Calculations on the gas-phase dissociation SnH3(SMe)⁺ → SnH3⁺ + SMe with ωB97M-V//ωB97X-D3(BJ) (remark: not checked against measurements) yield an energy of dissociation at 0 K of 1.88 eV.

With ωB97M-V//ωB97X-D3(BJ), we obtain for the gas-phase dissociation AlCl(NMe2)⁺ → AlCl⁺ + NMe2 (remark: not checked against measurements) an energy of dissociation at 0 K of 3.99 eV.

Calculations on the gas-phase dissociation AlMe(acac)⁻ → AlMe + acac⁻ (acac: acetylacetonato) with ωB97M-V//ωB97X-D3(BJ) (remark: not checked against measurements; a ground state's spin is unsure) yield an energy of dissociation at 0 K of 1.90 eV.

With ωB97M-V//ωB97X-D3(BJ), we obtain for the gas-phase fragmentation of the VS anion to S⁻ and neutral V (remark: not checked against measurements; a ground state's spin is unsure; spin-contaminated) an energy of dissociation at 0 K of 3.33 eV.

Calculations on the gas-phase dissociation Mo(acac)2⁻ (rearranged) → Mo(acac) + acac⁻ (acac: acetylacetonato) with ωB97M-V//ωB97X-D3(BJ) (remark: not checked against measurements; a ground state's spin is unsure) yield an energy of dissociation at 0 K of 3.31 eV.

Calculations on the gas-phase dissociation MoF3(NH2)⁻ → MoF3⁻ + NH2 with ωB97M-V//ωB97X-D3(BJ) (remark: not checked against measurements; a ground state's spin is unsure) yield an energy of dissociation at 0 K of 3.28 eV.

With ωB97M-V//ωB97X-D3(BJ), we obtain for the gas-phase dissociation SiF2(OEt)⁻ → SiF2 + OEt⁻ (remark: not checked against measurements) an energy of dissociation at 0 K of 3.23 eV.

With ωB97M-V//ωB97X-D3(BJ), we obtain for the breakup of the free diatomic anion MoF⁻ into Mo⁻ and a neutral fluorine atom (remark: not checked against measurements; a ground state's spin is unsure) an energy of dissociation at 0 K of 5.12 eV.

With ωB97M-V//ωB97X-D3(BJ), we obtain for the gas-phase dissociation PCl2(SMe)⁻ → PCl(SMe) + Cl⁻ (remark: not checked against measurements) an energy of dissociation at 0 K of 0.89 eV.

With ωB97M-V//ωB97X-D3(BJ), we obtain for the gas-phase dissociation WHF4⁺ → WF4⁺ + H (remark: not checked against measurements) an energy of dissociation at 0 K of 2.29 eV.

With ωB97M-V//ωB97X-D3(BJ), we obtain for the gas-phase dissociation HfH(NMe2)⁻ → HfH + NMe2⁻ (remark: not checked against measurements) an energy of dissociation at 0 K of 3.69 eV.

With ωB97M-V//ωB97X-D3(BJ), we obtain for the gas-phase dissociation Mo(C2Me2)(CO)4⁺ → Mo(C2Me2)(CO)3 + CO⁺ (C2Me2: 2-butyne) (remark: not checked against measurements) an energy of dissociation at 0 K of 8.73 eV.